* slab model of the monoclinic ZrO2 (-111) surface (P21/c, free-standing, 6 cation layers), with 2 H2O taken up on each face, doped with 2 N for O and 1 O vacancy per 44 Å² cell, dopants in the outermost cation layer: PBEsol on r²SCAN+rVV10 geometries (remark: not checked against measurements; sensitive to the arrangement of H) doping-induced shift of the dopant-side vacuum level relative to the far-side vacuum level -0.82 eV
* B on Si's site with added H near the interface of Si4O5N2 on Si(001), 1.1 Å into the Si from interface 1: DFT-r2SCAN (remark: one site in one model; one charge is only metastable; includes a wider rearrangement of the stack; the same calculation in HSE06 missed its lab check) thermodynamic charge-state transition energy (+2/+1) from the top of the silicon valence band 1.46 eV, thermodynamic charge-state transition energy (+1/0) from the top of the silicon valence band -2.50 eV
* Cr-doped monoclinic Hf0.5Zr0.5O2 (P21/c) with Cr on 12.5% of cation sites and charge-compensating vacancies on 3.12% of O sites, no applied stress, one SQS realization with cell contents Hf14Zr14Cr4O62: DFT (LDA) (remark: not checked against measurements) relative energy with respect to the ferroelectric Pca2_1 phase -49.6 meV per formula unit
* monoclinic HfO2, nearest-neighbor Al_Hf–Cu_i pair, charge 0, atom: O with 1 Al at 2.04 Å, 1 Cu at 2.10 Å and 2 Hf at 2.11 to 2.23 Å, 2.0 Å from the defect: DFT-r2SCAN ground-state q_Bader(O) -1.39 e, Δq_Bader(O) relative to the pristine bulk -0.09 e
* AlN(10-10), with one NH2 on each top Al and one H on each top N, band of the antisymmetric Al-N stretch of NH bonded to three Al (one mode per cell) at the reacting site before the step N-H* + MoO2Cl2 → N-MoO2Cl* + HCl, 0.9 nm² cell: DFT-PBEsol (remark: not checked against measurements; less sure, as it couples to atoms that were held; rough, from few k-points) sum of the two in-plane components of the infrared intensity per cell 330 km/mol
* 4H-SiC, nearest-neighbor Mg_Si–V_C pair, 4H polytype, charge -1, Cs symmetry, local vibrational mode: the 3rd highest of 3, mostly of atoms other than the defect's Mg, in a phonon gap: DFT-r2SCAN (remark: its lab check passed, but had no case like this) harmonic frequency ω 684 cm-1, harmonic mode frequency ω (defect Mg as ²⁶Mg instead of ²⁴Mg) 683 cm-1
* rock salt PbSe (Fm-3m), Ru_Pb: r²SCAN+rVV10 with HSE06 band edges (remark: spin-orbit coupling matters here, and is left out; less sure for a partly filled d or f shell; this method missed its lab check) (+1/0) defect level above the top of the valence band 0.50 eV, (+1/0) defect level below the bottom of the conduction band 0.22 eV
* zinc blende AlP, Sr_Al: DD-RSH-CAM (remark: not converged with the cell's size; this method missed its lab check) (+1/0) defect level above the top of the valence band 0.56 eV, (+1/0) defect level below the bottom of the conduction band 1.93 eV
* Hf/Al(111) (single adatom, B step, triangular microfacet): transition-state theory on RPBE with r²SCAN+rVV10's prefactor (remark: the same calculation in r2SCAN+rVV10 missed its lab check on barriers; the adatom is metastable, as it's lower once it enters or rearranges the surface; the prefactor is assumed, and may be tenfold off; only a scale, as the barrier is under 3 kT) push-out rate per path for descending the step at 25 °C 5.2e+11 s⁻¹, push-out rate per path for descending the step at 100 °C 6.7e+11 s⁻¹, push-out rate per path for descending the step at 250 °C 9e+11 s⁻¹, push-out rate per path for descending the step at 400 °C 1.1e+12 s⁻¹
* amorphous InGaZnO4 of low density (4.75 g/cm³), O atom (bonded to 2 In and 2 Zn; 3.66 Å from the defect) at an O vacancy with one H 3.0 Å away (charge -1; as H on metal; the missing O was bonded to 2 In and 1 Zn; the metals nearest to the vacant site are In at 1.4 Å, In at 2.4 Å, Zn at 2.6 Å, Ga at 3.1 Å and In at 3.7 Å): HSE06 on r²SCAN geometries (remark: such values missed their lab check; a learned potential made the glass; metals trap two of the electrons, and in HSE06 such forms are almost never as stable as charge +1) oxygen-17 quadrupolar coupling C_Q 2.51 MHz
* amorphous ternary oxide containing indium and gallium in a mole ratio of 2 to 1, In atom (bonded to 6 O at 2.12 to 2.36 Å) (the lower in coupling of 2 such), melt-quench model no. 3, without defects: LAK on r²SCAN geometries (remark: such values missed their lab check, which had only other elements; a learned potential made the glass; the sign means little, as η is near 1) QCC C_Q for In-115 -178 MHz
* SiH(NMe2)3 adsorbed on hydroxylated rutile SnO2(110), with 4.7 terminal OH and 4.7 bridging OH per nm², coverage 0.78 per nm², reacted: its Si on 1 O, rearranged, and in the adsorbate 1 Si-H bond opened and 1 N-H bond formed: rev-vdW-DF2//r²SCAN+rVV10 (remark: not checked against measurements; electrons probably enter the slab's conduction band, so it's sensitive to the cell and method; depends on the slab's thickness; other products may be lower) reaction energy for chemisorption from the gas, with reaction at the surface (negative = exothermic) -1.82 eV
* clean Rh(111), ordered monolayer of the phosphonic acid C12H11O3P (R-PO(OH)2 → RPO3H* + ½ H2, R = biphenyl-4-yl): optB88-vdW on rev-vdW-DF2 geometries (remark: this kind of calculation missed its lab check) most favourable monolayer density in terms of energy per molecule (of 3.22, 4.02 and 4.6) 4.02 molecules/nm²
* product adduct Ti(N(CH3)2)3I···HN(CH3)2 of the gas-phase protolysis of Ti(N(CH3)2)4 by HI, singlet state: ωB97X-D3(BJ) H–N separation for the bond created by the reaction 1.02 Å, H-N Mayer bond order (bond formed by the reaction) 0.94
* reaction HCOOH* → HCO* + OH* on Ru(10-15) precovered with 2.2 tmm per nm², 1.35 nm² cell, tmm: trimethylenemethane: optB88-vdW//rev-vdW-DF2 (remark: the same calculation in rev-vdW-DF2 missed its lab check on clean surfaces' barriers; the layer has a lower arrangement that the search missed; counts from the reactant's rearranged layer; the search may have missed a lower arrangement of the layer) E_TS(covered) − E_TS(clean), both relative to the gas phase 0.05 eV
* TiSi2 (Cmcm), Pt migration by the vacancy mechanism, on Si's site, paired with a vacancy of Si, axes a < c < b: DFT-r2SCAN (remark: not checked against measurements; activation energies built on it missed their lab check) migration barrier within the (010) plane 1.37 eV, upper-bound activation energy for migration in three dimensions 2.61 eV, highest transition-state energy among the impurity hops, referenced to the ground-state impurity–vacancy complex 1.37 eV
* bare θ-TaN(0001), Ta termination, ordered monolayer of the phosphonic acid C12H27O3P (R-PO(OH)2 → RPO3H* + ½ H2, R = dodecyl), surface density 3.36 molecules per nm², 1 in each cell: BEEF-vdW on rev-vdW-DF2 geometries (remark: this kind of calculation missed its lab check; such changes were mostly too negative; a packing that reacted further is lower, so the layer may not last) change in work function after coating (Δφ) -2.93 eV
* β-Si3N4 (P63/m), O on N's site next to a vacancy of N, on the N site with 3 Si neighbours at a mean 1.73 Å and the N site with 3 Si neighbours at a mean 1.74 Å, net spin 0 μB at charge 0 and 1 μB at charge -1, in a metastable form at charge 0: HISS (remark: such values missed their lab check) FWHM at 0 K of the luminescence from electron capture by a centre of charge 0 0.60 eV, free-to-bound emission linewidth at 0 K (hole capture in charge state -1) 0.52 eV
* the gas-phase abstraction SiH2Cl2 + Br → SiHCl2 + HBr: r²SCAN-D4//ωB97X-D3(BJ) H(products) − H(reactants) at 298 K -0.8 kJ/mol
* ZrHfO4 (Pc), C_O, O site, 2 Hf + 2 Zr neighbours at a mean 2.19 Å, net moment 0 μB at charge +4 and 1 μB at charge +3, metastable form at charge +4: DD-r²SCAN (remark: it has rearranged away from the named sites; such barriers missed their lab check, and real ones can be far lower) E_b (Marcus), electron capture, q = +4 0.70 eV
* zinc-blende GaAs (F-43m), interstitial Fe, net spin 4 μB at charge +2 and 3 μB at charge +1, in a metastable form at charge +1: HISS + one-dimensional multiphonon theory with HSE06 coupling (remark: from an extrapolated curve; such values missed their lab check badly, and real capture can be far faster) direct multiphonon hole capture cross-section at room temperature, charge state +1 3.8e-18 cm²
* SiO2 on (110) silicon, Si atom (bonded to 3 Si at 2.36 to 2.51 Å; 2.1 Å from the defect's centre; 8.9 Å into the Si from the interface) at a Si vacancy (charge 0; 8.6 Å into the Si from the interface) in a stack: r²SCAN ΔSCF on HSE06 geometries (remark: atoms' shifts narrowly missed their lab check; one small model of the interface; the frozen core made Si's shifts 12% too large in test molecules) change in the same atom's Si 2p binding energy on introducing the defect 0.02 eV
* CHCCCC/RuAl(110) with mixed Al/Ru termination: rev-vdW-DF2 shortest adsorbate-to-substrate C–Ru bond distance 1.97 Å, shortest adsorbate-to-substrate C–Al bond distance 2.11 Å, longest C-C bond length in the adsorbate 1.42 Å, adsorbate C–H bond length 1.09 Å
* reaction Mo(CH2CHCH2)Cp(CO)2* → MoCp(CO)2* + CH2CHCH2* on Mo(110) precovered with 4.6 O per nm², periodic surface cell of 1.75 square nanometres: RPBE//rev-vdW-DF2 (remark: the clean surface's value is doubtful) E_TS(covered) − E_TS(clean), both relative to the gas phase 0.87 eV
* V_As–2H complex near the Al2O3/Ga-terminated GaAs(001) interface, 1.7 Å into the GaAs from interface 1, its upper cation-terminated (001) face against Al2O3: DFT-r2SCAN (remark: one site in one model; the defect moves or rebonds away from this site; includes a wider rearrangement of the stack; not checked against measurements) energy required to remove 2 H as free atoms, with the charge staying at 0 5.78 eV, E_b(2 H), free-atom reference, positive if bound, E_F at E_C(GaAs) 6.07 eV
* α-cristobalite SiO2 (101) with silanol number α_OH = 4.9 nm⁻² (single silanols), Si atom (in H5N2Si; bonded to 2 H and N, and to O of the surface) of the adsorbed product of the step O-SiH3* + N2H4 → O-SiH2(NHNH2)* + H2 (earlier: SiH3(NiPr2) binds at O-H and loses NiPr2 as HNiPr2), adsorbate coverage of 0.61 per nm²: HSE06 ΔSCF on r²SCAN+rVV10 geometries (remark: not checked against measurements; the product may have lower forms) chemical shift of the silicon 2p3/2 binding energy relative to silicon bound to 3 H and N in SiH3(NiPr2) vapour 1.02 eV
* vacuum-separated HfO2 (001) slab containing 6 cation planes and constructed from the antipolar orthorhombic structure (space group Pbca), clean film indexed on a 10.0 × 5.2 × 5.0 Å cell, 1 Ti_Hf per 52 Å² surface supercell, dopants just beneath the outermost cation layer: LDA on r²SCAN+rVV10 geometries (remark: not checked against measurements) E_sol vs. TiO2 (rutile, consumed) and HfO2 (monoclinic, released) 0.303 eV per Ti, doping-induced shift of the dopant-side vacuum level relative to the far-side vacuum level -0.18 eV
* the gas-phase protolysis CuI + H2O2 → Cu(OOH) + HI: collision-limit rate theory on ωB97M-V//ωB97X-D3(BJ) (remark: this method missed its lab check on rates; no saddle was found, and the real rate may be far lower) upper bound on log10(k_∞/cm³ molecule⁻¹ s⁻¹) at 100 °C -31.1, upper bound on log10(k_∞/cm³ molecule⁻¹ s⁻¹) at 200 °C -26.4, upper bound on log10(k_∞/cm³ molecule⁻¹ s⁻¹) at 300 °C -23.3, upper bound on log10(k_∞/cm³ molecule⁻¹ s⁻¹) at 400 °C -21.1
* wurtzite AlN alloyed with Zn and Zr at 8.33% and 8.33% of the cation sites, respectively, biaxially strained (-3%) (0001) film, single Al40Zn4Zr4N48 SQS, coherent polarization reversal through the layered hexagonal phase: r²SCAN+rVV10 mean anion displacement relative to the cations 1.274 Å, effective anion charge averaged over the switching path -2.89 e
* Co (P63/mmc), in shear on (11-20) along [0001], other stresses relaxed: DFT-PBEsol (remark: past the first instability in PBEsol) total magnetic moment per 2-atom cell at 12.2% shear strain 3.17 μB, total magnetic moment per 2-atom cell at 14% shear strain 3.18 μB, total magnetic moment per 2-atom cell at 15.5% shear strain 3.19 μB, total magnetic moment per 2-atom cell at 17.5% shear strain 3.2 μB, total magnetic moment per 2-atom cell at 21% shear strain 3.23 μB
* amorphous In-Zn oxide (In:Zn = 1:2), O atom (neighbours Zn at 1.86 Å (which has 4 O), Zn at 1.90 Å (4 O), Zn at 1.90 Å (4 O)), defect-free, quenched sample 6, 1 eV broadening, energy scale calibrated to ZnO's measured peak: LAK with a full core hole on r²SCAN geometries (remark: such values missed their lab check; a learned potential made the glass) oxygen K-edge photoabsorption onset (defined by σ reaching 0.25 Mb) 531.45 eV, O K-edge XAS intensity-weighted average energy (IWAE, 528–548 eV) 538.40 eV, energy of the 1st of 3 peaks in the oxygen K-edge X-ray absorption spectrum 534.1 eV, hν at the 2nd of 3 O K-edge absorption maxima 537.2 eV, O K-edge photoabsorption peak location (no. 3 of 3) 539.7 eV
* alpha-Al2O3, nearest-neighbor Si_Al–Zn_Al pair, charge +1, spin 1/2, about C1 symmetry, nucleus: O with 3 Al at 1.87 to 1.95 Å and 1 Zn at 1.92 Å, 3.91 Å from the atom with the most spin: DD-PBE0 on HSE06 geometries ¹⁷O A_iso -26.9 MHz, ¹⁷O anisotropic HFCC A_aniso (A∥ = A_iso + 2A_aniso) -30.7 MHz, ¹⁷O quadrupolar coupling constant C_Q -4.56 MHz, integrated spin magnetization in the atom's Voronoi volume 0.177 electrons